First-principles data

cobalt disilicide in Fm$\bar{3}$m, #225, $\mathrm{Au_{Co}}$, rich limits from the elemental reference phases or the onset of spontaneous vacancy formation, neglecting secondary compound phases by DFT-r2SCAN (remark: not checked against measurements) → dissolution energy of Au from bulk Au (Co-rich) 1.80 eV, dissolution energy of Au from bulk Au (Si-rich) 0.57 eV
zircon-type hafnium orthosilicate, $\mathrm{Ti_{Hf}}$, net charge 0 e by DFT-r2SCAN (remark: such values missed their lab check; the frozen core may make Si's shifts 10 to 20% too large) → Si 2p binding-energy shift from the defect-free crystal in the initial-state approximation (average of 2 atoms 3.0 Å from the defect center) -0.04 eV, Si 2p binding-energy shift from the defect-free crystal in the initial-state approximation (average of 4 atoms 3.6 Å from the defect center) 0.06 eV
aqueous-phase ligand substitution step [Ni(NH$_{2}$OH)(H$_{2}$O)$_{5}$]²⁺ + NH$_{2}$OH ⇄ [Ni(NH$_{2}$OH)$_{2}$(H$_{2}$O)$_{4}$]²⁺ + H$_{2}$O, ligand, in any protonation state: hydroxylamine by ωB97M-V/SMD//B3LYP-D4 with no outer waters (remark: this method missed its lab check; the method's mean absolute error on like measurements is 8.1 log units) → decadic logarithm of the complexation constant at 25 °C 2.6, standard Gibbs free energy of reaction at 25 °C -14.8 kJ/mol
amorphous Ta2O5 with 4.7 OH per nm², surface O atom (bonded to Ta, and to Al of the adsorbate; 1.2 Å below the adsorbate-free surface's top heavy atom) beside the adsorbed product of the step O-H* + AlMe3 → O-AlMe2* + CH4, coverage 0.79 per nm² by HSE06 ΔSCF on r²SCAN+rVV10 geometries (remark: its lab check passed, but had no case like this; one small patch, and a learned potential made the glass; the surface is metastable, as it has a lower form; the product may have lower forms) → binding energy E$_{b}$ of the oxygen 1s level with respect to the vacuum level of the surface without adsorbates (calibrated to one measured line) 534.62 eV, O 1s relative binding energy (substrate line set to zero) -0.69 eV
bare ruthenium(0001), trichloro(cyclopentadienyl)hafnium adsorbed on a full inhibitor layer of aniline (bound by aniline → C6H6N* + ½ H2; 1.9 per nm²), A = 1.57 nm² per cell by transition-state theory on optB88-vdW//r²SCAN+rVV10 (remark: not checked against measurements; with estimated vibrations) → molecular desorption activation energy from the local Arrhenius slope at 250 °C 2.13 eV, log10 k$_{des}$ (k$_{des}$ in s⁻¹) for desorption of the intact molecule at 150 °C -6.2, log10 k$_{des}$ (k$_{des}$ in s⁻¹) for desorption of the intact molecule at 250 °C -1.4, log10 k$_{des}$ (k$_{des}$ in s⁻¹) for desorption of the intact molecule at 350 °C 1.9
gas-phase protolysis WOCl4 + (CH3)2NNH2 → WO(CH3N(CH3)NH)Cl3 + HCl by r²SCAN-D4//ωB97X-D3(BJ) (remark: the same calculation in ωB97M-V missed its lab check on transition metals' reaction enthalpies) → ΔH of reaction at 298 K -33.3 kJ/mol
amorphous mixed oxide of indium, gallium and zinc in the atomic proportions 1:1:4, 48 Zn atoms, pristine, quenched model 3 by DFT-r2SCAN (remark: not checked against measurements; a learned potential made the glass) → initial-state ΔBE(Zn 1s), avg. of the 40 atoms bonded to 4 O vs. avg. of all Zn 0.03 eV, initial-state ΔBE(Zn 1s), avg. of the 7 atoms bonded to 5 O vs. avg. of all Zn -0.15 eV
4H-silicon carbide, nearest-neighbor $\mathrm{V_{Si}}$–$\mathrm{O_{i}}$ pair, 4H polytype, charge -1, spin 1/2, on the hexagonal site of Si, about Cs symmetry, nucleus: C with 3 Si at 1.79 Å, 3.45 Å from the atom with the most spin by r²SCAN on HSE06 geometries (remark: in a test radical the isotropic part was over 25% off the all-electron value) → ¹³C isotropic hyperfine parameter a$_{iso}$ 43.3 MHz, dipolar part of the ¹³C hyperfine interaction, (A∥ − A$_{iso}$)/2 8.42 MHz
bare Ir(111), O atom (in Cl3OW; bonded to W, and to Ir of the surface) of reacted WOCl4 (split into Cl3OW (on Ir) and Cl (on Ir)), coverage 0.98 per nm² by r²SCAN ΔSCF on r²SCAN+rVV10 geometries (remark: not checked against measurements; other products may be lower) → O 1s CLS vs. W-bonded O in gas-phase WOCl$_{4}$ (WF of the adsorbate-free surface added) -3.02 eV, initial-state contribution to the oxygen 1s chemical shift from oxygen bonded to tungsten in WOCl$_{4}$ vapour, corrected by adding the adsorbate-free substrate's work function -0.27 eV, final-state relaxation contribution to the O 1s chemical shift from oxygen bonded to tungsten in the free WOCl$_{4}$ molecule, vacuum-referenced by adding the adsorbate-free surface's work function -2.75 eV
monoclinic HfO2 in P21/c, Zr on Hf's site next to interstitial N, charge -1, at a 3-fold site of O, C1 symmetry, local vibrational mode: the only one, mainly a stretch of O-N by DFT-r2SCAN (remark: its lab check passed, but had no case like this) → ν$_{harm}$(¹⁵N) − ν$_{harm}$(¹⁴N) for isotopic substitution of the defect N -14.4 1/cm, ¹⁶O → ¹⁸O isotope shift of the harmonic frequency for an O atom 1.50 Å from the defect N atom -23.5 1/cm
otherwise H-covered Si(110), band of the antisymmetric Si-Cl stretch of Cl bonded to Si (one mode per cell) at the reacting site after the step SiH2Cl2(g) → SiHCl2* + H* (at two bonded surface atoms (bare Si and bare Si)), 1.3 nm² cell by DFT-PBEsol (remark: not checked against measurements; the product may have lower forms; rough, from few k-points) → per-cell infrared absorption intensity summed over x and y in the surface plane 130 km/mol
SiBrN(CH3)2 adsorbed on Si-terminated tetragonal MoSi2(112) by rev-vdW-DF2 → shortest N-Si distance (adsorbate N, surface Si) 1.98 angstrom, shortest bond from adsorbate Si to surface Si 2.30 angstrom, shortest Si-Mo distance (adsorbate Si, surface Mo) 2.44 angstrom, longest intra-adsorbate C-N bond length 1.49 angstrom, adsorbate N–Si bond length 1.88 angstrom, adsorbate Si–Br bond length 2.27 angstrom
the bcc Mo(110) / Pnma Rh2Si(010) junction, listed from the bottom up, matched at 6:1 surface cells, strained by up to 2.4%, each crystal's close-packed rows turned from the last one's by 5° by DFT-r2SCAN (remark: this method missed its lab check; an idealized interface) → W$_{ad}$ (Rh$_{2}$Si on Mo) 4.70 J m⁻²
bare TiN(100), reaction MoO2Br2 → MoO2Br* + Br*, 1.16 nm² cell by RPBE//r²SCAN+rVV10 (remark: not checked against measurements) → adsorbed-product state energy with respect to the isolated reactants -2.04 eV
the reaction Ir(CH3CH(CH2)CH3)(CO)3* → Ir(CO)3* + CH3CH(CH2)CH3* on Al/Ir-terminated IrAl(110) by RPBE//rev-vdW-DF2 (remark: a lower path, on which other bonds change too, may exist) → barrier height from the adsorbed reactant to the transition state 1.38 eV
gas-phase reaction LaCp3 → LaCp2 + Cp by a collision-limit estimate on PBE0-D3(BJ) (remark: not checked against measurements) → upper-bound log10 k(p→∞) at 200 °C, with k in s⁻¹ -24.4, upper-bound log10 k(p→∞) at 300 °C, with k in s⁻¹ -16.6, upper-bound log10 k(p→∞) at 400 °C, with k in s⁻¹ -11.1
the aqueous cleavage of the W-O bond of WO2(OH)-OWO2OH (a cluster model of WO3) by NH2OH (by its O), 3 further explicit waters, etchant at 1 mol/L, a path on which the metal first binds the new group by r²SCAN-D4/SMD//B3LYP-D4 (remark: this method missed its lab check; includes the metal's uptake of water; the metal may hold too few waters; forms with a further bridge, which can be much lower, were left out) → Gibbs free energy of association of the separated reactants into the reactant complex at 25 °C -51.0 kJ/mol, relative Gibbs energy of TS1 (W-O bond forming and H transfer, 25 °C, separated reactants taken as zero) -33.6 kJ/mol, G(first intermediate) − G(separated reactants) at 25 °C (intermediate with the bond intact and a new non-water group on the metal) -64.8 kJ/mol, ΔG of TS2 vs. separated reactants (H transfer, 25 °C) -24.0 kJ/mol, free energy of intermediate 2, with the bond unbroken and a new non-aqua ligand on the metal centre, relative to the isolated reactants at 25 °C -35.7 kJ/mol, relative Gibbs energy of the post-reaction complex (25 °C, separated reactants as zero) -12.2 kJ/mol
gaseous Si(SiCl3), name: (trichlorosilyl)silicon by ωB97M-V without VV10//ωB97X-D3(BJ) → μ$_{tot}$ 1.03 D
O-vacancy defect with NH added, near the a-HfO$_{2}$/a-InGaZn$_{4}$O$_{7}$ heterointerface, 0.6 Å from interface 1 on the amorphous InGaZn$_{4}$O$_{7}$ side by DFT-HSE06 (remark: one site in one model; not checked against measurements) → E$_{b}$ (positive if bound) relative to an isolated NH radical at fixed charge +1 3.74 eV, E$_{b}$ (positive if bound) relative to an isolated NH radical at fixed charge 0 5.35 eV
polar orthorhombic (Pca21) Hf0.5Zr0.5O2, (101) film at -1% biaxial strain, one quasi-random Hf16Zr16O64 cell, single domain, axis 1 the long one and 3 along the polarization as counted from fluorite by r²SCAN+rVV10 (remark: not checked against measurements) → stiffness coefficient C11 418 GPa, stiffness coefficient C22 401 GPa, stiffness coefficient C33 392 GPa, stiffness coefficient C23 134 GPa, stiffness coefficient C13 125 GPa, stiffness coefficient C12 170 GPa
amorphous In-Ga-Zn oxide (In:Ga:Zn = 4:1:1), In atom (with a share of the trapped electrons; neighbours O at 2.15, 2.18, 2.19 and 2.28 Å; nearest metal In at 2.81 Å; 3.21 Å from the defect) at interstitial H (charge -1; as a hydroxyl; nearest metals Ga at 2.3 Å, In at 2.4 Å, In at 2.6 Å, Zn at 2.7 Å and In at 2.7 Å) by DFT-r2SCAN (remark: not checked against measurements; a learned potential made the glass; metals trap two of the electrons, and in HSE06 such forms are almost never as stable as charge +1; without the cell's charged background, about 0.2 eV higher per unit of positive charge; with the core hole its sign may differ) → initial-state In 1s binding energy relative to the average for indium in the defect-free film 0.39 eV, initial-state contribution to the In 1s binding energy shift, referenced to the same atom with no defect present 0.50 eV
amorphous mixed oxide of indium, gallium and zinc in the atomic proportions 5:1:6, O atom (neighbours Zn at 1.93 Å (which has 4 O), In at 2.03 Å (6 O), In at 2.25 Å (6 O)), quenched, defect-free, sample ID 4, 1 eV broadening applied, energy calibrant: measured ZnO peak by r²SCAN with half a core hole (remark: such values missed their lab check; a learned potential made the glass) → O K-edge onset energy (σ = 0.25 Mb) 531.12 eV, normalized first moment of the O K-edge XAS spectrum over 528–548 eV 538.35 eV, E$_{peak}$ (O K-edge XAS, peak 1 of 2) 534.0 eV, O K-edge XAS peak position (peak 2 of 2) 539.5 eV
bare W(110), reaction [C5H4N]* + HfI4 → I* + [C5H4N]HfI3* at a full inhibitor layer of pyridine (bound by pyridine → C5H4N* + ½ H2; 4.7 per nm²), 1.48 nm² cell by rev-vdW-DF2//r²SCAN+rVV10 (remark: not checked against measurements; from a constrained structure, not a true saddle) → TS energy relative to separated reactants 1.24 eV, barrier height measured from the adsorbed state 1.67 eV
Si$_{0.75}$Ge$_{0.25}$(001)/SiO$_{2}$ interface with Si$_{0.75}$Ge$_{0.25}$ pseudomorphically strained to Si, Si dangling bond (backed by two Si and one Ge, a model of the Pb1 centre) near the interface, 1.0 Å into the Si0.75Ge0.25 from interface 1, total charge 0, reaction: Si• + HCl → Si-Cl + H by r²SCAN+rVV10 (remark: one path at one site in one model; not checked against measurements) → reaction energy, ΔE 1.31 eV